- GdYAg2Se4 (Cmm2): DFT (r2SCAN) magnetic moment 0.00 Bohr magnetons per atom
- Y2RuIrGa (Imm2): DFT (r2SCAN) 4s orbital population per Ga atom (occupied states) 1.2, normalized first moment of the occupied Ga 4s projected density of states about E_F -7.07 eV, 4p orbital population per Ga atom (occupied states) 2.2, normalized first moment of the occupied Ga 4p projected density of states about E_F -3.13 eV
- I1 In1 Po1 (P21/c): r²SCAN+rVV10 formation energy from the elements -0.45 eV atom⁻¹
- B4 F2 O6 Sr1 (P-1): DFT (r2SCAN) avg. Bader vol. (Sr) 16.8 Å^3, avg. Bader vol. (B) 1.4 Å^3, avg. Bader vol. (O) 16.1 Å^3, avg. Bader vol. (F) 15.9 Å^3
- Ge1 P2 Sr1 (I-42d): r²SCAN with spin–orbit coupling valence-band spin splitting Δ_v 0.00 meV, SOC-induced conduction-band spin splitting 3 meV
- Ga1 Mg2 Rh4 Sn1 (P4/mmm): DFT (r2SCAN) maximum ρλ over the transport axes 21.7 ×10⁻¹⁶ Ω m²
- Mg1 Zr1 (P-3m1): DFT (r2SCAN) Zr–Zr nearest-neighbor distance 3.10 Å, Mg–Mg nearest-neighbor distance 3.20 Å
- Au2 La8 Ru1 (C2/m): DFT (r2SCAN) volume-normalised absorption cross-section of a small spherical particle in water over 400–700 nm 19 μm²/μm³, volume-normalised absorption cross-section of a small spherical particle in water over 700–1350 nm 4.3 μm²/μm³
- Sc2ZrCo4Ge4 (Immm): DFT (r2SCAN) 4s orbital population per Ge atom (occupied states) 1.4, normalized first moment of the occupied Ge 4s projected density of states about E_F -9.39 eV, 4p orbital population per Ge atom (occupied states) 3.2, normalized first moment of the occupied Ge 4p projected density of states about E_F -3.46 eV
- Ag1 Mg2 Pd5 (I4/mmm): DFT (r2SCAN) shear elastic modulus 41.1 GPa, elastic modulus 112 GPa, transverse contraction ratio 0.36, calculated density 9.22 g/cm^3, hydrostatic bulk modulus 134 GPa, A^U 2.5
- Bi1 Ga2 Mg1 O6 (C2/c): DFT (r2SCAN) hole mass along the b-axis 3.6 m₀, hole effective mass m_h* at 3° from the (001) normal 11 m₀, hole effective mass m_h* at 3° from [100] 16 m₀
- CaLaNiO4 (I4mm): r²SCAN+U maximum ρλ over the transport axes 344 ×10⁻¹⁶ Ω m², spin polarization of the current 100 %